Calculated properties

[GGA-PBE] NbP [P6₃/mmc, No. 194] (remark: doubtful): average Fermi velocity = 2.818 10⁵ m/s
[DFT-LDA] Au3Cu [Pm-3m], -1% uniaxial strain along [001]: average Fermi velocity = 8.238 10⁵ m/s, strain energy Es = 0.323 meV/atom, tension-positive uniaxial stress = -0.681 GPa